Al<sub>2</sub>MoTi<sub>3</sub> (space group Cmmm, orthorhombic) / DFT-r2SCAN / bulk modulus B 141 GPa
Ni<sub>2</sub>FeV (space group P4/mmm, tetragonal), +1% biaxial strain in the (001) plane, other dimensions held / PET-OMat-S (machine-learned potential) / E(ε) − E(0) 2.641 meV/atom / mean in-plane stress (negative in compression) 3.702 GPa
Mn<sub>6</sub>CN<sub>2</sub> (space group P-31m, trigonal), at 15 GPa / DFT-PBEsol / DOS within ~0.2 eV of E<sub>F</sub> 0.993 states/eV per atom / electron spin polarization in an energy window around E<sub>F</sub> 16.50 % / maximum site-projected spin moment 1.580 μB / magnetocrystalline anisotropy energy (MAE, easy axis positive) 0.046 meV/atom / K<sub>u</sub> 0.827 MJ/m³ / μ<sub>orb</sub> of the most magnetic element 0.007 μB
InPd<sub>6</sub>Gd<sub>2</sub> (space group P-3m1, trigonal) / DFT-r2SCAN / electron spin polarization in an energy window around E<sub>F</sub> 6.54 % / maximum site-projected spin moment 7.092 μB
TaBa<sub>2</sub>GeO<sub>6</sub> (space group P4/mmm, tetragonal) / MACE-MPA-0 (machine-learned potential) / formation energy from the elements -2.69 eV/atom
Al<sub>5</sub>Ni<sub>4</sub>Co (space group P3m1, trigonal), at 2 GPa / SOGGA / DOS within ~0.2 eV of E<sub>F</sub> 0.694 states/eV per atom / electron spin polarization in an energy window around E<sub>F</sub> -21.72 % / maximum site-projected spin moment 1.079 μB
TaGeSe<sub>2</sub> (space group P6<sub>3</sub>/mmc, hexagonal) / r2SCAN+SOC / formation energy from the elements -0.48 eV/atom
NiCsO<sub>2</sub> (space group Cmcm, orthorhombic), spins ferromagnetic / SCAN / magnetization M 0.25 μ_B/atom